Calculated properties

HSE06 + transition-state theory with a kT/h prefactor gives near-interface O vacancy in SiO<sub>2</sub>/Si(001) (0.0 Å into the Si from interface 1, total charge 0, reaction: among the atoms of Si-Si + HCl, a step that breaks Si-Si and Cl-H and forms Si-H, Si-H and Si-Cl) (remark: one path at one site in one model; a more direct path may be much lower; not checked against measurements) a log10 of the forward rate constant (s⁻¹) from the ZPE-corrected barrier at 125 °C of -1.0, a log10 of the forward rate constant (s⁻¹) from the ZPE-corrected barrier at 400 °C of 4.9, a log10(k<sub>reverse</sub> [s⁻¹]) at 125 °C, incl. ZPE of 7.0 and a log10(k<sub>reverse</sub> [s⁻¹]) at 400 °C, incl. ZPE of 9.6. r2SCAN + transition-state theory with a kT/h prefactor predicts that an O vacancy near the interface of HfSiO4 on Si(001) (7.1 Å into the amorphous HfSiO4 from interface 1, the upper (001) face of Si against HfSiO4, total charge 0, reaction: the O vacancy + H2 → 2 H on its cations) (remark: one path at one site in one model; not checked against measurements) has a log10 of the forward rate constant (s⁻¹) from the ZPE-corrected barrier at 125 °C of 5.2, a log10 of the forward rate constant (s⁻¹) from the ZPE-corrected barrier at 400 °C of 8.6, a log10(k<sub>reverse</sub> [s⁻¹]) at 125 °C, incl. ZPE of -0.9 and a log10(k<sub>reverse</sub> [s⁻¹]) at 400 °C, incl. ZPE of 5.0. LC-ωPBE + transition-state theory with a kT/h prefactor predicts that a Si dangling bond (backed by two Si and one Ge, a model of the Pb1 centre) near the interface of SiO2 on Si0.75Ge0.25(001) strained to Si (1.0 Å into the Si0.75Ge0.25 from interface 1, total charge 0, reaction: Si• + H2S → Si-SH + H) (remark: one path at one site in one model; the bonds that change differ from those named; an end point may not be fully relaxed; not checked against measurements) has a log10 of the forward rate constant (s⁻¹) from the ZPE-corrected barrier at 125 °C of -6.2, a log10 of the forward rate constant (s⁻¹) from the ZPE-corrected barrier at 400 °C of 1.8, a log10(k<sub>reverse</sub> [s⁻¹]) at 125 °C, incl. ZPE of 9.6 and a log10(k<sub>reverse</sub> [s⁻¹]) at 400 °C, incl. ZPE of 11.2. r2SCAN + transition-state theory with a kT/h prefactor gives O vacancy near the amorphous La<sub>2</sub>O<sub>3</sub>/amorphous SiO<sub>2</sub> interface (5.9 Å into the amorphous SiO2 from interface 1, total charge 0, reaction: Si-Si + H2 → Si-H + H-Si) (remark: one path at one site in one model; not checked against measurements) a log10 of the forward rate constant (s⁻¹) from the ZPE-corrected barrier at 125 °C of -12.6, a log10 of the forward rate constant (s⁻¹) from the ZPE-corrected barrier at 400 °C of -1.9, a log10(k<sub>reverse</sub> [s⁻¹]) at 125 °C, incl. ZPE of -18.9 and a log10(k<sub>reverse</sub> [s⁻¹]) at 400 °C, incl. ZPE of -5.7. r2SCAN+rVV10 + transition-state theory with a kT/h prefactor gives a Ge dangling bond (backed by two Si and one Ge) near the interface of SiO2 on relaxed Si0.5Ge0.5(001) (0.5 Å into the Si0.5Ge0.5 from interface 2, total charge 0, reaction: Ge-H + HCl → Ge-Cl + H2) (remark: one path at one site in one model; the start differs between HSE06 and r2SCAN; not checked against measurements) a log10 of the forward rate constant (s⁻¹) from the ZPE-corrected barrier at 125 °C of 5.7 and a log10 of the forward rate constant (s⁻¹) from the ZPE-corrected barrier at 400 °C of 8.9. r2SCAN + transition-state theory with a kT/h prefactor predicts that an As dangling bond with two Ga and one Al back bonds near the interface between Al<sub>2</sub>O<sub>3</sub> and As-terminated GaAs(001) (1.0 Å into the GaAs from interface 2, the lower As-terminated (001) face of GaAs against Al2O3, total charge 0, reaction: As• + NH3 → As-NH2 + H) (remark: one path at one site in one model; the released atom ends up bonded, not free; not checked against measurements) has a log10 of the forward rate constant (s⁻¹) from the ZPE-corrected barrier at 125 °C of -2.2, a log10 of the forward rate constant (s⁻¹) from the ZPE-corrected barrier at 400 °C of 4.2, a log10(k<sub>reverse</sub> [s⁻¹]) at 125 °C, incl. ZPE of -5.1 and a log10(k<sub>reverse</sub> [s⁻¹]) at 400 °C, incl. ZPE of 2.5. HISS + transition-state theory with a kT/h prefactor gives an O vacancy near the interface of Al2O3 on As-terminated In0.5Ga0.5As(001) (1.8 Å into the amorphous Al2O3 from interface 1, the upper As-terminated (001) face of In0.5Ga0.5As against Al2O3, total charge +2, reaction: H in the O vacancy + H on a nearby anion → the vacancy + H2) (remark: one path at one site in one model; the H2 is bound to the site; the reactants have a lower arrangement; not checked against measurements) a log10 of the forward rate constant (s⁻¹) from the ZPE-corrected barrier at 125 °C of 7.2 and a log10 of the forward rate constant (s⁻¹) from the ZPE-corrected barrier at 400 °C of 9.8. HISS + transition-state theory with a kT/h prefactor gives O vacancy near the amorphous Al<sub>2</sub>O<sub>3</sub>/amorphous SiO<sub>2</sub> interface (2.6 Å into the amorphous Al2O3 from interface 1, total charge +2, reaction: H in the O vacancy + H on a nearby anion → the vacancy + H2) (remark: one path at one site in one model; the H2 is bound to the site; not checked against measurements) a log10 of the forward rate constant (s⁻¹) from the ZPE-corrected barrier at 125 °C of 8.4 and a log10 of the forward rate constant (s⁻¹) from the ZPE-corrected barrier at 400 °C of 10.5. r2SCAN + transition-state theory with a kT/h prefactor gives a •N=Si2 center near the Si<sub>3</sub>N<sub>4</sub> interface with polar Al<sub>0.25</sub>Ga<sub>0.75</sub>N surfaces (4.8 Å into the amorphous Si3N4 from interface 2, the N face, (000-1), of Al0.25Ga0.75N against Si3N4, total charge 0, reaction: N-H + H′2 → N-H′ + HH′) (remark: one path at one site in one model; more than one step, with one saddle converged; HSE06 and r2SCAN have different tops; not checked against measurements) a log10 of the forward rate constant (s⁻¹) from the ZPE-corrected barrier at 125 °C of -7.2, a log10 of the forward rate constant (s⁻¹) from the ZPE-corrected barrier at 400 °C of 1.3, a log10(k<sub>reverse</sub> [s⁻¹]) at 125 °C, incl. ZPE of -7.2 and a log10(k<sub>reverse</sub> [s⁻¹]) at 400 °C, incl. ZPE of 1.3. HSE06 + transition-state theory with a kT/h prefactor predicts that a three-Ga-backed N dangling-bond trap near the Al<sub>2</sub>SiO<sub>5</sub>-on-GaN(0001) interface (1.1 Å into the GaN from interface 2, the N face, (000-1), of GaN against Al2SiO5, total charge +1, reaction: among the atoms of N-H + H on an anion, a step that breaks N-H and O-H and forms N-H and O-H) (remark: one path at one site in one model; a more direct path may be much lower; more than one step, with one saddle converged; the reactants have a lower arrangement; not checked against measurements) has a log10 of the forward rate constant (s⁻¹) from the ZPE-corrected barrier at 125 °C of -8.2 and a log10 of the forward rate constant (s⁻¹) from the ZPE-corrected barrier at 400 °C of 0.6. RPBE + transition-state theory with a kT/h prefactor gives an O vacancy near the interface of SiO<sub>2</sub> deposited on the polar faces of GaN (2.8 Å into the amorphous SiO2 from interface 2, the N face, (000-1), of GaN against SiO2, total charge 0, reaction: Si-Si + H2 → Si-H + H-Si) (remark: one path at one site in one model; not checked against measurements) a log10 of the forward rate constant (s⁻¹) from the ZPE-corrected barrier at 125 °C of -6.0, a log10 of the forward rate constant (s⁻¹) from the ZPE-corrected barrier at 400 °C of 1.9, a log10(k<sub>reverse</sub> [s⁻¹]) at 125 °C, incl. ZPE of -14.6 and a log10(k<sub>reverse</sub> [s⁻¹]) at 400 °C, incl. ZPE of -3.1. r2SCAN+rVV10 + transition-state theory with a kT/h prefactor gives a trivalent germanium defect bonded to three oxygen atoms near the boundary between nitrided GeO<sub>2</sub> and (001) germanium (5.1 Å into the amorphous GeO2 from interface 1, total charge 0, reaction: Ge• + H2O → Ge-OH + H) (remark: one path at one site in one model; the released atom ends up bonded, not free; not checked against measurements) a log10 of the forward rate constant (s⁻¹) from the ZPE-corrected barrier at 125 °C of -4.8, a log10 of the forward rate constant (s⁻¹) from the ZPE-corrected barrier at 400 °C of 2.7, a log10(k<sub>reverse</sub> [s⁻¹]) at 125 °C, incl. ZPE of -5.0 and a log10(k<sub>reverse</sub> [s⁻¹]) at 400 °C, incl. ZPE of 2.5. HSE06 + transition-state theory with a kT/h prefactor gives a Ge dangling bond back-bonded to three Ge atoms near the HfO<sub>2</sub>/Ge(001) interface (0.7 Å into the Ge from interface 2, the lower (001) face of Ge against HfO2, total charge -1, reaction: Ge-H + H in a bond of the channel → bare Ge + H2) (remark: one path at one site in one model; the bonds that change differ from those named; not checked against measurements) a log10 of the forward rate constant (s⁻¹) from the ZPE-corrected barrier at 125 °C of 4.0, a log10 of the forward rate constant (s⁻¹) from the ZPE-corrected barrier at 400 °C of 7.9, a log10(k<sub>reverse</sub> [s⁻¹]) at 125 °C, incl. ZPE of -6.6 and a log10(k<sub>reverse</sub> [s⁻¹]) at 400 °C, incl. ZPE of 1.6.